DFT results

gaseous RhCp(vtms) (name: (cyclopentadienyl)(vinyltrimethylsilane)rhodium) was studied in ωB97M-V//ωB97X-D3(BJ), where its Rh 4d share of the extra electron's orbital in the rearranged anion equals 58 %, its C 2p share of the extra electron's orbital in the rearranged anion equals 34 % and its root-mean-square radius of the extra electron's orbital in the rearranged anion equals 1.8 Å.